First-principles data

Q: What does DFT-r2SCAN give for MgZr₃Cu₄ in I4/mmm, no. 139?
A: The saturation magnetization is 0.14 T and the spin polarization at the Fermi level is 10 %.

Task: estimate the DFT-r2SCAN result for Th₂Pd₂In in P4/mbm, no. 127.
Answer: interband imaginary permittivity ε″ at 0.5 eV 65, interband imaginary permittivity ε″ at 0.75 eV 48, interband imaginary permittivity ε″ at 1 eV 42, interband imaginary permittivity ε″ at 1.25 eV 30, interband imaginary permittivity ε″ at 1.5 eV 27 and interband imaginary permittivity ε″ at 2 eV 19

Task: estimate the r2SCAN+rVV10 result for Sr₂LaPaAs₄ in P2/m, no. 10.
Answer: electron density-of-states effective mass 0.62 m_e, effective density of states for electrons at T = 300 K 1.2e+19 cm⁻³, gap to the next-higher conduction band 0.04 eV, hole eff. mass 0.49 m_e, hole density-of-states effective mass 0.60 m_e and effective density of states at the valence band edge at 300 K 1.2e+19 cm⁻³

Q: What does DFT-r2SCAN give for Y8As3S4 in C2/m?
A: The elastic constant C11 is 199 GPa, the elastic constant C12 is 27.6 GPa, the elastic constant C13 is 28.6 GPa, the elastic constant C22 is 193 GPa, the elastic constant C23 is 29.0 GPa and the elastic constant C33 is 192 GPa.

Task: estimate the DFT-r2SCAN result for iron monosilicide in P2₁/c, no. 14.
Answer: elastic constant C44 136 GPa, elastic constant C55 106 GPa, elastic constant C66 139 GPa, elastic constant C15 0.8 GPa, elastic constant C25 15.9 GPa and elastic constant C35 -7.1 GPa

Q: What does DFT-r2SCAN give for monoclinic LiYO₂?
A: The electric field gradient Vzz at Li is 0.37 ×10²¹ V/m², the EFG asymmetry parameter η at the Li site is 0.86, the Li NQCC (absolute value) is 0.357 MHz, the highest Li NQR frequency is 0.199 MHz, the electric field gradient Vzz at Y is -1.62 ×10²¹ V/m² and the EFG asymmetry parameter η at the Y site is 0.98.

Task: estimate the r2SCAN+rVV10 result for LiTl₃Te₂Se₆ in C2/m, no. 12.
Answer: electron effective mass at 3° from [101̄] 0.080 m_e, electron effective mass at 8° from [101] 0.26 m_e and electron effective mass along the b axis 0.28 m_e

Task: estimate the r2SCAN+U result for Ba₄MnTa₃O₁₂ in Im3̄m, no. 229.
Answer: interband imaginary permittivity ε″ at 3 eV 0.08 and interband imaginary permittivity ε″ at 5 eV 3.1

Q: What does DFT-r2SCAN give for Ag₁₄AlSn in Amm2, no. 38?
A: The product of resistivity and electron mean free path along the least favourable axis is 14.9 ×10⁻¹⁶ Ω m².

Q: What does r2SCAN shifted to the HSE06 gap give for LiBiCu2O4 in P4/nmm?
A: The refractive index for 589 nm light polarised normal to the c axis is 2.51 and the refractive index for 589 nm light polarised parallel to the c-axis is 2.21.

Q: What does DFT-r2SCAN give for Cs₂Mo₇O₂₂ in C2/c, no. 15?
A: The electron density-of-states effective mass is 5.9 m_e, the effective density of states for electrons at T = 300 K is 3.6e+20 cm⁻³, the gap to the next-higher conduction band is 0.00 eV, the hole eff. mass is 5.2 m_e, the hole density-of-states effective mass is 7.3 m_e and the effective density of states at the valence band edge at 300 K is 4.9e+20 cm⁻³.

Q: What does r2SCAN+rVV10 give for K₃Cr₂P₃S₁₂ in P2₁/c, no. 14?
A: The per-atom electron population of the occupied K(3p) states is 6.0, the centre of gravity of the occupied K 3p states with respect to the top of the valence band is -12.97 eV, the per-atom electron population of the occupied Cr(3d) states is 4.7, the centre of gravity of the occupied Cr 3d states with respect to the top of the valence band is -1.86 eV, the per-atom electron population of the occupied P(3p) states is 2.8 and the per-atom electron population of the occupied S(3p) states is 4.6.